{"compound": "Sc5RhIn4", "space_group": "P4/mmm", "method": "DFT (r2SCAN)", "formation enthalpy [eV/atom]": -0.67}
{"compound": "Sr4S3(10-11)", "space_group": "R-3m", "system": "film 10.9 angstroms in thickness", "method": "hybrid DFT (HSE06)", "remark": "doubtful: it includes the strain energy of another functional's geometry", "γ_surf [J/m^2]": 0.82}
{"compound": "MgSn2(110)", "space_group": "C2/m", "system": "film 12.3 angstroms in thickness", "method": "MACE-MPA-0 (machine-learned potential)", "γ_surf [J/m^2]": 0.42}
{"compound": "MnPd2O6", "space_group": "P-31m", "system": "2D sheet, 2L", "method": "HSE12", "magnetic moment per atom [μB per atom]": 0.33}
{"compound": "Y2Cu2Ga(100)", "space_group": "Immm", "system": "film 6.2 angstroms in thickness", "method": "DFT (r2SCAN)", "γ_surf [J/m^2]": 1.37}
{"compound": "Ga6Al2NP7", "space_group": "Pm", "system": "neutral Al-on-P antisite (site 3 of 7), 32-atom cell, from the pure elements", "method": "hybrid DFT (HSE06)", "remark": "doubtful: it includes the strain energy of another functional's geometry", "ΔE_f [eV]": 3.75}
{"compound": "VW(110)", "space_group": "Fd-3m", "system": "film 8.7 angstroms in thickness", "method": "hybrid DFT (HSE06)", "remark": "doubtful: it includes the strain energy of another functional's geometry", "γ_surf [J/m^2]": 3.23}
{"compound": "PdSiS2Se", "space_group": "C2/m", "system": "As substituting for Se, 1 in 6", "method": "rVV10", "net μ_spin per cell [μB]": 1, "maximum site-projected spin moment [μB]": 0.179}
{"compound": "gahnite (ZnAl2O4)", "system": "Fe substituting for Al, 1 in every 16 substituted", "method": "r2SCAN+rVV10", "net μ_spin per cell [μB]": 5, "maximum site-projected spin moment [μB]": 4.059}
{"compound": "YHfSb", "space_group": "P4/nmm", "method": "DFT (r2SCAN)", "atomic volume [A^3/atom]": 25.0}
{"compound": "La2IrRhB2N2(001)", "space_group": "P-4m2", "system": "film 15.0 angstroms in thickness", "method": "r2SCAN+SOC", "remark": "doubtful: it includes the strain energy of another functional's geometry", "γ_surf [J/m^2]": 1.03}
{"compound": "PtAu2Cu4", "space_group": "I4/mmm", "system": "neutral Cu interstitial, pure-element reservoirs, 28-atom supercell", "method": "OFR2", "remark": "doubtful: it includes the strain energy of another functional's geometry", "ΔE_f [eV]": -0.45}
{"compound": "Ag2CdSnTeS2Se", "space_group": "Cm", "method": "mBJ", "effective mass of electrons [mₑ]": 0.18}
{"compound": "Zn3PbSe4", "space_group": "Pm-3m", "method": "r2SCAN+SOC", "formation enthalpy [eV/atom]": -0.40}
{"compound": "CaNi4Ge6(100)", "space_group": "I-42m", "system": "film 9.4 angstroms in thickness", "method": "DFT (r2SCAN)", "D(E) averaged from about 0.2 eV below to about 0.2 eV above E_F [states/eV per atom]": 0.514}
{"compound": "Ge8S3SeTe4", "space_group": "Cm", "method": "PET-OMat-S (machine-learned potential)", "arithmetic mean of the Voigt and Reuss shear moduli [GPa]": 14.68, "Hill-averaged Young's modulus [GPa]": 37.40, "Poisson's ratio ν_H in the Hill approximation": 0.274}
{"compound": "MgSnP(0001)", "space_group": "R-3m", "system": "film 9.1 angstroms in thickness", "method": "hybrid DFT (HSE06)", "remark": "doubtful: it includes the strain energy of another functional's geometry", "γ_surf [J/m^2]": 0.29}
{"compound": "pyrite-type PtN2(001)", "system": "film 12.0 angstroms in thickness", "method": "DFT-PBEsol", "γ_surf [J/m^2]": 2.37}
{"compound": "Cs2YbBr3Cl", "space_group": "Immm", "method": "DFT (r2SCAN)", "mean nearest-neighbour distance of Br [Å]": 2.843}
{"compound": "PdPtSn", "space_group": "P31m", "system": "neutral C at an interstitial site, 27-atom simulation cell", "method": "DFT (r2SCAN)", "D(E) averaged from about 0.4 eV below to about 0.4 eV above E_F [states/eV per atom]": 0.259}
{"compound": "LaTl2BiSe4", "space_group": "P2/m", "system": "neutral Bi-on-Tl antisite defect (site 1 of 2), pure-element reservoirs, 32-atom supercell", "method": "hybrid DFT (HSE06)", "remark": "doubtful: it includes the strain energy of another functional's geometry", "ΔE_f [eV]": 2.06}
{"compound": "GeSe2", "space_group": "Fdd2", "system": "Re substituting for Ge (site 1 of 2), 1 in every 12 substituted", "method": "hybrid DFT (HSE06)", "calculated largest gap near E_F [eV]": 1.255, "calculated HOMO-LUMO energy gap ΔE_HL [eV]": 1.255, "net μ_spin per cell [μB]": 1, "maximum site-projected spin moment [μB]": 0.642, "measured": "undoped GeSe2 (amorphous): optical gap = 2.25 eV"}
{"compound": "IrRhZn4Si2", "system": "film, in (11-20) orientation,, approx. thickness 8 Å, Pt instead of the outermost Ir", "method": "vdW-DF-C09", "work function [eV]": 4.46}
{"compound": "TaWSe3Te", "space_group": "Imm2", "system": "neutral Cu at an interstitial site, 24-atom simulation cell", "method": "hybrid DFT (HSE06)", "D(E) averaged from about 0.4 eV below to about 0.4 eV above E_F [states/eV per atom]": 0.187}
{"compound": "WSTe", "system": "Sb substituting for Te in a sheet, 1 in every 12 substituted", "method": "hybrid DFT (HSE06)", "remark": "doubtful: it includes the strain energy of another functional's geometry", "ΔE_sub [eV]": 1.54}
{"compound": "Ti3GaC", "space_group": "R-3m", "system": "Pb substituting for Ga, 1 in every 7 substituted", "method": "DFT-PBEsol", "ΔE_sub [eV]": 0.79}
{"compound": "Ga5Al3Se5S3", "space_group": "P3m1", "method": "PET-OMat-S+D3(BJ) (machine-learned potential)", "arithmetic mean of the Voigt and Reuss shear moduli [GPa]": 20.84, "Hill-averaged Young's modulus [GPa]": 51.46, "second-order elastic constant C11 [GPa]": 103.5, "second-order elastic constant C12 [GPa]": 25.38, "second-order elastic constant C13 [GPa]": 8.24, "second-order elastic constant C33 [GPa]": 38.75}
{"compound": "LaPt", "system": "(110) film, about 13 Å thick", "method": "hybrid DFT (HSE06)", "calculated bandgap [eV]": 0.00}
{"compound": "ordered Hf0.75Zr0.25Co", "space_group": "R-3m", "system": "neutral missing Hf atom (site 1 of 2), 32-atom simulation cell", "method": "DFT-PBEsol", "D(E) averaged from about 0.4 eV below to about 0.4 eV above E_F [states/eV per atom]": 0.875, "spin polarization P close to the Fermi level [%]": -0.85, "net μ_spin per cell [μB]": 6.091, "maximum site-projected spin moment [μB]": 0.682}
{"compound": "BaBiS2F", "space_group": "P4/nmm", "method": "HISS+SOC", "calculated lowest direct band-gap energy E_dir [eV]": 0.944, "orientationally averaged effective hole mass (harmonic average) [mₑ]": 0.286}
{"compound": "CdHgAs4", "space_group": "F222", "method": "r2SCAN+D4", "remark": "doubtful: it includes the strain energy of another functional's geometry", "mixing enthalpy with respect to I4122 CdAs2 and I4122 HgAs2 [meV atom⁻¹]": 6.196}
{"compound": "Ta4V4Ga3Ge", "space_group": "P2/m", "method": "r2SCAN+SOC", "formation enthalpy [eV/atom]": -0.29}